GGA-PBEsol predicts that the (11-20) surface of Ru2Ni3Cu2 in R-3m (6.5 Å film) has an electronic DOS in a window of about ±0.2 eV centered on the Fermi energy of 1.307 states/eV per atom, a spin polarization near E$_F$ of -46.80 % and a largest atomic spin magnetic moment of 0.777 μ_B.
HLE17 gives the (100) Au$_6$Sn$_3$Bi surface in Cmc2$_1$, No. 36 (9.3 Å thick) an electronic DOS in a window of about ±0.2 eV centered on the Fermi energy of 0.317 states/eV per atom.
r²SCAN predicts that the (100) surface of Cr3Al4 in I4/mmm (4.5 Å film) (remark: doubtful) has an electronic DOS in a window of about ±0.2 eV centered on the Fermi energy of 0.432 states/eV per atom, a spin polarization near E$_F$ of 3.71 % and a largest atomic spin magnetic moment of 3.885 μ_B.
TM gives the (100) MgTiNi surface in P4/nmm, No. 129 (6.0 Å thick) an electronic DOS in a window of about ±0.2 eV centered on the Fermi energy of 0.725 states/eV per atom.
GGA-PBEsol gives a (001) film of CrAl12 (about 8 Å thick, with Zn for the outermost Al) an electronic DOS in a window of about ±0.2 eV centered on the Fermi energy of 0.444 states/eV per atom and a largest atomic spin magnetic moment of 2.000 μ_B.
MS1 gives the (11$\bar{2}$0) Ti$_2$GaC surface in R$\bar{3}$m, No. 166 (7.6 Å thick) an electronic DOS in a window of about ±0.2 eV centered on the Fermi energy of 0.650 states/eV per atom.
r2SCAN+D3(BJ)-ATM predicts that Sc$_2$Zr$_3$N$_4$ in P$\bar{3}$m1, No. 164 (remark: doubtful: the average over energy may be far from the value at the Fermi level itself, and can even change the other way) has an electronic DOS in a window of about ±0.2 eV centered on the Fermi energy of 0.346 states/eV per atom.
rev-vdW-DF2 gives a nanosheet of Hf$_2$ZrSe$_4$Te$_2$ in Cm, No. 8 (1 monolayer) an electronic DOS in a window of about ±0.2 eV centered on the Fermi energy of 0.208 states/eV per atom.
r²SCAN gives the (111) Zr$_2$Ir$_6$B surface in Fm$\bar{3}$m, No. 225 (9.3 Å thick) an electronic DOS in a window of about ±0.2 eV centered on the Fermi energy of 0.336 states/eV per atom.
HSE12s gives a nanosheet of SnMoSe$_3$Te in Pm, No. 6 (2-layer) an electronic DOS in a window of about ±0.2 eV centered on the Fermi energy of 0.218 states/eV per atom.
GGA-PBEsol gives the (110) ordered Hf$_{0.4}$Zr$_{0.4}$Ti$_{0.2}$N surface in I4mm, No. 107 (6.7 Å thick) an electronic DOS in a window of about ±0.2 eV centered on the Fermi energy of 0.363 states/eV per atom.
r²SCAN gives a (110) film of SrCa4Mg (about 8 Å thick (on the ordered crystal's own axes), with Ba for the outermost Ca) an electronic DOS in a window of about ±0.2 eV centered on the Fermi energy of 1.443 states/eV per atom.
HSE gives a (100) film of Pt5Ag6 (about 9 Å thick ({211} on the underlying cubic axes)) an electronic DOS in a window of about ±0.2 eV centered on the Fermi energy of 0.369 states/eV per atom.
r²SCAN gives the (311) L12-ordered CrPt$_3$ surface (3.5 Å thick) an electronic DOS in a window of about ±0.2 eV centered on the Fermi energy of 1.002 states/eV per atom, a spin polarization near E$_F$ of 43.84 % and a largest atomic spin magnetic moment of 3.550 μ_B.
r²SCAN gives the (100) MnAu$_2$Ag surface in I$\bar{4}$m2, No. 119 (4.0 Å thick) (remark: doubtful) an electronic DOS in a window of about ±0.2 eV centered on the Fermi energy of 0.409 states/eV per atom and a spin polarization near E$_F$ of -5.24 %.
BLYP gives the (100) AuCuIn surface in I4mm, No. 107 (8.5 Å thick) (remark: doubtful) an electronic DOS in a window of about ±0.2 eV centered on the Fermi energy of 0.396 states/eV per atom.
GGA-PBEsol gives the (010) Mn$_5$FeCo$_6$ surface in Cmmm, No. 65 (11.9 Å thick) an electronic DOS in a window of about ±0.2 eV centered on the Fermi energy of 1.023 states/eV per atom, a spin polarization near E$_F$ of 43.18 % and a largest atomic spin magnetic moment of 3.226 μ_B.
GGA-PBEsol gives BaAl2Ge2 in I4/mmm an electronic DOS in a window of about ±0.2 eV centered on the Fermi energy of 0.231 states/eV per atom.
HSE predicts that the (001) NbW$_6$Mo$_5$ surface in Immm, No. 71 (20.1 Å thick) (remark: doubtful) has an electronic DOS in a window of about ±0.2 eV centered on the Fermi energy of 0.482 states/eV per atom.
DFT-LDA gives MgNbCo$_2$ in P4/mmm, No. 123 an electronic DOS in a window of about ±0.2 eV centered on the Fermi energy of 1.026 states/eV per atom, a ⟨v$_F$⟩ of 2.212 10⁵ m/s and a largest atomic spin magnetic moment of 0.019 μ_B.
HSEsol gives the (11$\bar{2}$0) Pd$_2$AgCuIn surface in R3m, No. 160 (8.7 Å thick) (remark: doubtful: the cells may differ in a second way, such as a distortion that only some of them made, so their differences needn't come from the stated change) an electronic DOS in a window of about ±0.2 eV centered on the Fermi energy of 0.286 states/eV per atom.
r²SCAN gives Sc4RhAu2Ag in R-3m an electronic DOS in a window of about ±0.2 eV centered on the Fermi energy of 0.676 states/eV per atom.
r2SCAN+rVV10 gives the (11$\bar{2}$0) TiCuAl surface in P$\bar{6}$m2, No. 187 (8.4 Å thick) an electronic DOS in a window of about ±0.2 eV centered on the Fermi energy of 0.921 states/eV per atom.
r2SCAN+SOC gives the (10-10) surface of PtPd2Au in R-3m (8.0 Å film) an electronic DOS in a window of about ±0.2 eV centered on the Fermi energy of 1.311 states/eV per atom.